DFT results

Within SevenNet-l3i5 (machine-learned potential), Ca2OF2 in Cmmm is found to have an energy of formation of -3.28 eV per atom.
Ge4TeS3Se4 in P3m1 was studied in DFT-PBEsol, where its energy of formation equals -0.16 eV per atom.
Ga5AlP5As in Cm was studied in DFT-r2SCAN (remark: doubtful: it includes the strain energy of another functional's geometry), where its energy of formation equals -0.36 eV per atom.
Within DFT-PBEsol, Hf2VNi in P4/mmm is found to have an energy of formation of -0.17 eV per atom.